First-principles data

| Crystal | Space group | Theory | Result |
|---|---|---|---|
| CsBaBi | Pnma, No. 62 | r²SCAN+rVV10 | shear elastic modulus 7 GPa; modulus of elasticity 19 GPa |
| Ca3InP3 | Pnma, No. 62 | r²SCAN+rVV10 | net magnetization 0.0 Bohr magnetons per atom |
| low-temperature tetragonal La2CoO4 | - | DFT-r2SCAN | shear elastic modulus 35 GPa; modulus of elasticity 96 GPa |
| Mg6CdIn | P-6m2 | DFT-r2SCAN | shear elastic modulus 21 GPa; modulus of elasticity 54 GPa |